Simulation summary

| Crystal | Space group | System | Theory | Remark | Result |
|---|---|---|---|---|---|
| the reaction PtF5* → PtF4* + F* on Si-terminated PtSi(011) (axes b < a < c) | - | - | harmonic transition-state theory on RPBE//rev-vdW-DF2 | the path may rise further; only an estimate, as no saddle converged; further bonds break past the saddle | log10 of the rate constant of the forward reaction in s⁻¹ at 200 °C 12.2; log10 of the rate constant of the forward reaction in s⁻¹ at 300 °C 12.3; log10 of the rate constant of the forward reaction in s⁻¹ at 400 °C 12.3; common logarithm of the rate constant of the back reaction in s⁻¹ per site, at 300 °C and unit coverages -13.7 |
| CaSi2 | R-3m | randomly placed Si vacancies, 6.1 per 100 lattice sites, or 9% of the Si sites | DFT-PBEsol | - | g(EF), electronic density of states per atom at the Fermi level 0.33 states/(eV atom) |